Computed values

We ran transition-state theory on HSE06-D3(BJ)//r2SCAN+rVV10 on the reaction SiH3CH3(g) → SiH2CH3* + H* (dissociative adsorption) at neighbouring atoms of two dimers in one row (bare Ge and bare Ge) on clean Ge(001)-2×1 (2.56 nm² cell) (remark: r2SCAN+rVV10 missed its lab check on barriers) and found that its log10 of the reaction rate per free site in s⁻¹ from the gas at 1 Torr and 300 °C is 0.6, its log10 of the reaction rate per free site in s⁻¹ from the gas at 1 Torr and 400 °C is 0.8, its log10 of the reaction rate per free site in s⁻¹ from the gas at 1 Torr and 500 °C is 1.0, its base-10 logarithm of the rate constant (s⁻¹) at 300 °C, with the adsorbed state as the initial state is 6.2, its base-10 logarithm of the rate constant (s⁻¹) at 400 °C, with the adsorbed state as the initial state is 7.1 and its base-10 logarithm of the rate constant (s⁻¹) at 500 °C, with the adsorbed state as the initial state is 7.8.
When the etch step (*Si)3SiF + CF2(g) → (*Si)2SiF-CF2-*Si (CF2 inserting into the Si-Si back bond) on Si(111) covered by 1 ML F (one per top Si atom) (surface area of 1.15 nm² per cell) is calculated with transition-state theory on HSE06-D3(BJ)//r2SCAN+rVV10 (remark: r2SCAN+rVV10 missed its lab check on barriers), the log10 of the reaction rate per free site (s⁻¹) from the gas at 1 Torr and 25 °C is -3.1, the log10 of the reaction rate per free site (s⁻¹) from the gas at 1 Torr and 250 °C is -1.3 and the log10 of the reaction rate per free site (s⁻¹) from the gas at 1 Torr and 600 °C is -0.2.
We ran transition-state theory on RPBE//r2SCAN+rVV10 on the etch step NF3(g) → 2 F (each on 1 W) + NF (on 1 O) (NF3 breaking its N-F bond) on bare monoclinic WO3(001) (1.08 nm² cell) (remark: not checked against measurements) and found that its log10 of the reaction rate per free site (s⁻¹) from the gas at 1 Torr and 25 °C is -19.2, its log10 of the reaction rate per free site (s⁻¹) from the gas at 1 Torr and 250 °C is -10.4 and its log10 of the reaction rate per free site (s⁻¹) from the gas at 1 Torr and 600 °C is -5.6.
When the reaction BCl3(g) + H* → BCl2* + HCl(g) (exchange with a surface group; the two bonds swap partners) at a surface Ge atom next to Si on Si(001)-(2×1):H (A = 2.36 nm² per surface cell) is calculated with transition-state theory on ωB97M-V//r2SCAN+rVV10 (remark: not checked against measurements), the log10 of the reaction rate per free site in s⁻¹ from the gas at 1 Torr and 400 °C is -7.9, the log10 of the reaction rate per free site in s⁻¹ from the gas at 1 Torr and 600 °C is -5.5, the log10 of the reaction rate per free site in s⁻¹ from the gas at 1 Torr and 800 °C is -3.9, the log10 of the reaction rate per free site in s⁻¹ from the gas at 1 Torr and 1000 °C is -2.8, the base-10 logarithm of the rate constant (s⁻¹) at 400 °C, with the adsorbed state as the initial state is 0.4 and the base-10 logarithm of the rate constant (s⁻¹) at 600 °C, with the adsorbed state as the initial state is 3.2.
When the ligand transfer F* + GeCl4 → Cl* + GeFCl3, which hands Cl to a top Zr atom (originally bonded to 5 F and 3 O) on ZrO2(-111) (monoclinic, fluorinated surface, 18.0 F/nm²) (surface area of 1.33 nm² per cell) is calculated with transition-state theory on HSE06-D3(BJ)//r2SCAN+rVV10 (remark: r2SCAN+rVV10 missed its lab check on barriers; a higher saddle may lie on the way; the products lie above the transition state; the starting site has a lower form; the surface is metastable, as it has a lower form), the log10 of the reaction rate per free site (s⁻¹) from the gas at 1 Torr and 150 °C is -3.9, the log10 of the reaction rate per free site (s⁻¹) from the gas at 1 Torr and 250 °C is -3.1, the log10 of the reaction rate per free site (s⁻¹) from the gas at 1 Torr and 350 °C is -2.5, the base-10 logarithm of the forward rate constant in s⁻¹ at 150 °C, with the adsorbed state as the initial state is 0.5, the base-10 logarithm of the forward rate constant in s⁻¹ at 250 °C, with the adsorbed state as the initial state is 2.6 and the base-10 logarithm of the forward rate constant in s⁻¹ at 350 °C, with the adsorbed state as the initial state is 4.0.
When the reaction O-Ru(EtCp)* + H2O → O-Ru(OH)* + EtCpH (co-reactant's ligand exchange; following O-H* + Ru(EtCp)(dmpd) → O-Ru(EtCp)* + Hdmpd; the grafted Ru is bonded to one O and one OH of the surface; dmpd = 2,4-dimethylpentadienyl) on α-cristobalite SiO2(101) with single silanols (one OH per surface Si) at 4.9 per nm² (A = 1.63 nm² per surface cell) is calculated with transition-state theory on r2SCAN+rVV10 (remark: this method missed its lab check on barriers; a lower path may exist; a spin crossing wasn't calculated; the products lie above the transition state), the log10 of the reaction rate per free site in s⁻¹ from the gas at 1 Torr and 200 °C is 0.9, the log10 of the reaction rate per free site in s⁻¹ from the gas at 1 Torr and 300 °C is 0.9, the log10 of the reaction rate per free site in s⁻¹ from the gas at 1 Torr and 400 °C is 0.9, the base-10 logarithm of the rate constant (s⁻¹) at 100 °C, with the adsorbed state as the initial state is 0.3, the base-10 logarithm of the rate constant (s⁻¹) at 200 °C, with the adsorbed state as the initial state is 2.7 and the base-10 logarithm of the rate constant (s⁻¹) at 300 °C, with the adsorbed state as the initial state is 4.3.
We ran transition-state theory on rev-vdW-DF2//r2SCAN+rVV10 on the reaction N-AlMe2* + NH3 → N-AlMe(NH2)* + CH4 (co-reactant's ligand exchange; following N-H* + AlMe3 → N-AlMe2* + CH4; the grafted Al is bonded to one N and one NH2 of the surface) on NH2/H-terminated AlN(10-10), with one NH2 per surface Al and one H per surface N (A = 0.93 nm² per surface cell) (remark: r2SCAN+rVV10 missed its lab check on barriers; a higher saddle may lie on the way) and found that its log10 of the reaction rate per free site in s⁻¹ from the gas at 1 Torr and 100 °C is -12.4, its log10 of the reaction rate per free site in s⁻¹ from the gas at 1 Torr and 200 °C is -9.1, its log10 of the reaction rate per free site in s⁻¹ from the gas at 1 Torr and 300 °C is -7.0, its log10 of the reaction rate per free site in s⁻¹ from the gas at 1 Torr and 400 °C is -5.4, its base-10 logarithm of the rate constant (s⁻¹) at 100 °C, with the adsorbed state as the initial state is -6.3 and its base-10 logarithm of the rate constant (s⁻¹) at 200 °C, with the adsorbed state as the initial state is -2.3.
We ran transition-state theory on rev-vdW-DF2//r2SCAN+rVV10 on the ligand transfer F* + BCl3 → Cl* + BFCl2, which hands Cl to a top Hf atom (originally bonded to 6 F) on (100) HfF4 surface (surface area of 1.52 nm² per cell) (remark: r2SCAN+rVV10 missed its lab check on barriers) and found that its log10 of the reaction rate per free site (s⁻¹) from the gas at 1 Torr and 150 °C is 1.6, its log10 of the reaction rate per free site (s⁻¹) from the gas at 1 Torr and 250 °C is 1.5, its log10 of the reaction rate per free site (s⁻¹) from the gas at 1 Torr and 350 °C is 1.4, its base-10 logarithm of the forward rate constant in s⁻¹ at 150 °C, with the adsorbed state as the initial state is 9.2, its base-10 logarithm of the forward rate constant in s⁻¹ at 250 °C, with the adsorbed state as the initial state is 9.8 and its base-10 logarithm of the forward rate constant in s⁻¹ at 350 °C, with the adsorbed state as the initial state is 10.2.
When the reaction PH3(g) → PH2* + H* (dissociative adsorption; PH2 goes to the Si atom and H to the C atom) at the two atoms of one dimer (bare Si and bare C) on clean Si(001)-2×1 (2.36 nm² cell) is calculated with transition-state theory on HSE06-D3(BJ)//r2SCAN+rVV10 (remark: r2SCAN+rVV10 missed its lab check on barriers), the log10 of the reaction rate per free site in s⁻¹ from the gas at 1 Torr and 600 °C is 4.6, the log10 of the reaction rate per free site in s⁻¹ from the gas at 1 Torr and 800 °C is 4.3 and the log10 of the reaction rate per free site in s⁻¹ from the gas at 1 Torr and 1000 °C is 4.1.
We ran transition-state theory on rev-vdW-DF2//r2SCAN+rVV10 on the etch step CF4(g) → CF3 (on 1 Ir) + F (on 1 Ir) (CF4 breaking its C-F bond) on pristine Ir(111) surface (surface area of 1.02 nm² per cell) (remark: not checked against measurements) and found that its log10 of the reaction rate per free site (s⁻¹) from the gas at 1 Torr and 25 °C is -28.7, its log10 of the reaction rate per free site (s⁻¹) from the gas at 1 Torr and 250 °C is -14.5, its log10 of the reaction rate per free site (s⁻¹) from the gas at 1 Torr and 600 °C is -6.6 and its base-10 logarithm of the forward rate constant in s⁻¹ at 25 °C, with the adsorbed state as the initial state is -20.8.
When the ligand transfer F* + SiCl4 → Cl* + SiFCl3, which hands Cl to a top Ga atom (originally bonded to 3 F and 2 O) on surface-fluorinated β-Ga2O3(010), 11.6 F nm⁻² (surface area of 1.37 nm² per cell) is calculated with transition-state theory on HSE06-D3(BJ)//r2SCAN+rVV10 (remark: r2SCAN+rVV10 missed its lab check on barriers; the surface is metastable, as it has a lower form), the log10 of the reaction rate per free site (s⁻¹) from the gas at 1 Torr and 150 °C is 3.3, the log10 of the reaction rate per free site (s⁻¹) from the gas at 1 Torr and 250 °C is 2.8, the log10 of the reaction rate per free site (s⁻¹) from the gas at 1 Torr and 350 °C is 2.4, the base-10 logarithm of the forward rate constant in s⁻¹ at 150 °C, with the adsorbed state as the initial state is 7.9, the base-10 logarithm of the forward rate constant in s⁻¹ at 250 °C, with the adsorbed state as the initial state is 8.9 and the base-10 logarithm of the forward rate constant in s⁻¹ at 350 °C, with the adsorbed state as the initial state is 9.5.
We ran transition-state theory on ωB97M-V//r2SCAN+rVV10 with a CCSD(T) cluster correction on the reaction N-H* + AlMe2Cl → N-AlMeCl* + CH4 (first ligand exchange) on β-Si3N4(0001) surface with 6.0 NH2/nm² and 6.0 NH/nm² (A = 1.50 nm² per surface cell) (remark: r2SCAN+rVV10 missed its lab check on barriers) and found that its log10 of the reaction rate per free site in s⁻¹ from the gas at 1 Torr and 400 °C is 1.1, its base-10 logarithm of the rate constant (s⁻¹) at 100 °C, with the adsorbed state as the initial state is -6.8, its base-10 logarithm of the rate constant (s⁻¹) at 200 °C, with the adsorbed state as the initial state is -2.6, its base-10 logarithm of the rate constant (s⁻¹) at 300 °C, with the adsorbed state as the initial state is 0.1 and its base-10 logarithm of the rate constant (s⁻¹) at 400 °C, with the adsorbed state as the initial state is 2.0.